First-principles data

compound & symmetry & case & theory & remark & result \\
\hline
C & Fd-3m & vacancy of C, charge -2, spin 1, about C3v symmetry, nucleus: C with 4 C at 1.50 to 1.56 Å, 1.5 Å from the atom with the most spin, mean of 6 alike & HSE06 & - & isotropic ¹³C hyperfine coupling a -7.52 MHz; axial ¹³C hyperfine coupling b (A∥ = a + 2b) 0.96 MHz; net spin on the atom (in its Voronoi cell) 0.002 electrons; net s spin on the atom (in its PAW sphere) -0.002 electrons; net p spin on the atom (in its PAW sphere) -0.009 electrons \\
4H-SiC & No. 186 & N interstitial, 4H polytype, charge +2, spin 1/2, about Cs symmetry, nucleus: C with 4 Si at 1.84 to 1.90 Å, 2.73 Å from the atom with the most spin, mean of 2 alike & PBEsol on HSE06 geometries & - & isotropic ¹³C hyperfine coupling a 7.48 MHz; axial ¹³C hyperfine coupling b (A∥ = a + 2b) 2.75 MHz; net spin on the atom (in its Voronoi cell) 0.024 electrons \\
corundum (Al2O3) & - & substitutional N impurity at the O site neighboring a substitutional C impurity at the O site, charge +1, spin 1, about C1 symmetry, nucleus: C with 1 N at 1.37 Å and 3 Al at 2.02 to 2.14 Å, part of the defect and with the most spin & r2SCAN on HSE06 geometries & the ground state is unsure; in a test radical the isotropic part was over 25% off the all-electron value & isotropic ¹³C hyperfine coupling a 62.1 MHz; axial ¹³C hyperfine coupling b (A∥ = a + 2b) -28.6 MHz \\
α-quartz SiO2 & No. 154 & substitutional C impurity at the Si site neighboring a substitutional C impurity at the O site, charge +1, spin 1/2, about C1 symmetry, nucleus: C with 1 O at 1.33 Å, 1 C at 1.45 Å and 1 Si at 1.93 Å, part of the defect and with the most spin & DD-PBE0 on HSE06 geometries & - & isotropic ¹³C hyperfine coupling a 97.5 MHz; axial ¹³C hyperfine coupling b (A∥ = a + 2b) 61.9 MHz; net spin on the atom (in its Voronoi cell) 0.617 electrons \\